{"formula": "Ca2SiTe4", "sg": "P21/m, No. 11", "xc": "GGA-PBEsol", "hole eff. mass (directional harmonic avg.) [m_0]": 0.325}
{"formula": "Ba2TlNbO6", "sg": "R-3, No. 148", "case": "-0.8% uniaxial strain along [0001]", "xc": "HSE", "remark": "doubtful", "hole eff. mass (directional harmonic avg.) [m_0]": 0.682}
{"formula": "SrO2", "sg": "Pa-3", "xc": "r²SCAN+D4", "hole eff. mass (directional harmonic avg.) [m_0]": 1.663}
{"formula": "Pb2Sn2HgS5", "sg": "Cm", "case": "+1% biaxial strain in the (001) plane", "xc": "SCAN+rVV10", "hole eff. mass (directional harmonic avg.) [m_0]": 0.355}
{"formula": "dry ice (CO2)", "xc": "rVV10", "remark": "doubtful", "hole eff. mass (directional harmonic avg.) [m_0]": 4.357}
{"formula": "CdZn5S6", "sg": "R3, No. 146", "case": "+4.5% uniaxial strain along [11-20], other dimensions held", "xc": "WC", "hole eff. mass (directional harmonic avg.) [m_0]": 0.424}
{"formula": "Ga2TeSe4", "sg": "I4/m", "xc": "LDA", "hole eff. mass (directional harmonic avg.) [m_0]": 0.973}
{"formula": "MgAl2GeO6", "sg": "R-3, No. 148", "xc": "BLYP", "hole eff. mass (directional harmonic avg.) [m_0]": 2.357}
{"formula": "H3Se2", "sg": "P1, No. 1", "case": "at 4 GPa", "xc": "TASK", "hole eff. mass (directional harmonic avg.) [m_0]": 0.893}
{"formula": "Na4BaAs2", "sg": "R-3m, No. 166", "xc": "r²SCAN", "hole eff. mass (directional harmonic avg.) [m_0]": 0.696}
{"formula": "Sr2AuP", "sg": "R3m", "case": "on the lattice of Ba2AuP", "xc": "N12", "remark": "doubtful", "hole eff. mass (directional harmonic avg.) [m_0]": 1.709}
{"formula": "Cu2GeSn3O6", "sg": "Cm", "xc": "HLE16", "hole eff. mass (directional harmonic avg.) [m_0]": 1.791}
{"formula": "CsS3Br", "sg": "R3m", "case": "on the lattice of CsS3Cl", "xc": "GGA-PBEsol", "remark": "doubtful", "hole eff. mass (directional harmonic avg.) [m_0]": 2.862}
{"formula": "LiCdPS4", "sg": "I-4, No. 82", "xc": "WC", "hole eff. mass (directional harmonic avg.) [m_0]": 1.049}
{"formula": "FrAgCu2S2", "sg": "C2/c, No. 15", "case": "P-1 order", "xc": "mBEEF", "hole eff. mass (directional harmonic avg.) [m_0]": 0.779}
{"formula": "C20H8N2S4", "sg": "P21", "case": "at 4.5 GPa", "xc": "rVV10", "hole eff. mass (directional harmonic avg.) [m_0]": 1.369}